V (Im-3m), in tension along [111], other stresses relaxed by r²SCAN (remark: past the first instability in r2SCAN) -> min. phonon freq. (27.5% tensile strain, small-supercell q-points, excl. Γ acoustic modes, imaginary if < 0) 0.74 THz, min. phonon freq. (30% tensile strain, small-supercell q-points, excl. Γ acoustic modes, imaginary if < 0) -1.10 THz, min. phonon freq. (35% tensile strain, small-supercell q-points, excl. Γ acoustic modes, imaginary if < 0) -2.52 THz
Pd (#225), stretched along [111], otherwise unconstrained by r²SCAN (remark: a lower, probably false magnetic state was set aside; past the first instability in r2SCAN) -> min. phonon freq. (10% tensile strain, small-supercell q-points, excl. Γ acoustic modes, imaginary if < 0) 1.70 THz, min. phonon freq. (15% tensile strain, small-supercell q-points, excl. Γ acoustic modes, imaginary if < 0) -0.29 THz, min. phonon freq. (22.5% tensile strain, small-supercell q-points, excl. Γ acoustic modes, imaginary if < 0) -1.92 THz
CoAl (Pm-3m), in compression along [111], other stresses relaxed by r²SCAN (remark: past the first instability in r2SCAN) -> lowest phonon frequency at 18% compressive strain (small-supercell wavevectors, translational modes excluded, negative if imaginary) 2.14 THz, lowest phonon frequency at 20% compressive strain (small-supercell wavevectors, translational modes excluded, negative if imaginary) -2.51 THz, lowest phonon frequency at 30% compressive strain (small-supercell wavevectors, translational modes excluded, negative if imaginary) -10.96 THz
BN (P63/mmc), layered hexagonal structure, in tension along [2-1-10], other stresses relaxed by r2SCAN+rVV10 -> min. phonon freq. (18.8% tensile strain, small-supercell q-points, excl. Γ acoustic modes, imaginary if < 0) 1.63 THz, min. phonon freq. (22.5% tensile strain, small-supercell q-points, excl. Γ acoustic modes, imaginary if < 0) 2.16 THz